Computed values

Formula	Space group	Theory	Remark	Formation enthalpy [eV per atom]	experimental value
FePt2Ni	P4/mmm	PBEsol	-	-0.19	-
Ge1 Ni3 Pd3 Si2	Pm	r2SCAN+rVV10	doubtful: it includes the strain energy of another functional's geometry	-0.53	-
MgBi2SnO6	Cm	PBEsol	doubtful: it includes the strain energy of another functional's geometry	-1.70	-
Mo2 S3 Se3 Ti1	P3m1	PBE+D3(BJ)	-	-0.94	-
Fe4 Mn1 Pd3 Pt2	Pm	PBE	-	-0.14	-
N5 V4 Zr1	R-3m	PBEsol	-	-1.29	-
Cd2Zn3O5	Imm2	r2SCAN	-	-1.44	-
Hf2 N8 Sn3 Zr1	P1	MACE-MPA-0 (machine-learned potential)	-	-0.58	-
Cs3 F9 Fe2 Mn1	P63/mmc	PBE+U	-	-2.85	-
Co1 Nb1 Rh1 Ru1	Pmmm	PET-OMat-S (machine-learned potential)	-	-0.24	-
BiAlS3	R3c	PBEsol	-	-0.70	-
ordered AuCl0.5Br0.5	I41md	PBE	-	-0.21	-
alpha-mercurous molybdate	-	r2SCAN+rVV10	-	-1.42	-
ZrTiN2	R-3m	revTPSS	doubtful: it includes the strain energy of another functional's geometry	-1.80	-
Cd1 Mg4 O6 Zn1	P2/m	r2SCAN	doubtful: it includes the strain energy of another functional's geometry	-2.45	-
beryllium silicon nitride	P-6m2	PET-OMAD-S (machine-learned potential)	doubtful: it includes the strain energy of another functional's geometry	-0.23	-
Ni1 Te2 Zn1	P-3m1	SevenNet-0 (machine-learned potential)	-	-0.19	-
Br1 Lu1 P1 Sn1	R3m	rVV10	-	-0.93	-
Se5 V2	I4/mmm	PBE	-	-0.20	-
ordered GeS0.25Se0.5Te0.25	Pm	rVV10	-	-0.24	-
Al2 Ba1 Ga2	C2/m	rVV10	doubtful: it includes the strain energy of another functional's geometry	-0.33	-
ordered Rb0.5Li0.5TaO3	R3m	PBE	-	-2.60	-
Co1 Ni1 Si4	P4/mmm	r2SCAN	-	-0.43	-
C2 Sc1 Ta1	R-3m	PBEsol	-	-0.77	-
Mn1 Pt3	P4/mmm	vdW-DF2	not the ground state; doubtful: it includes the strain energy of another functional's geometry	-0.29	-
Bi1 Cs1 Mg1	P4/nmm	LDA	-	-0.63	-
Mo1 Nb1 Se2 Te2	P-6m2	optB88-vdW	-	-0.55	-
AlB2-type calcium disilicide	-	PBE	-	-0.24	CaSi2 (C12, R-3m): formation enthalpy -151 kJ/mol (298 K)
niobium carbide	P-6m2	PBE	-	-0.20	NbC (Fm-3m): formation enthalpy -0.7198 eV/atom (298 K)
ordered Mg2Hf0.5Ti0.5O4	C2/m	r2SCAN+rVV10	-	-3.24	-
ordered Sc0.75In0.25N	Cmmm	PBE	doubtful: it includes the strain energy of another functional's geometry	-1.33	-
As2 Pb1 Sn1	R3m	PBE+D3	doubtful: it includes the strain energy of another functional's geometry	0.06	-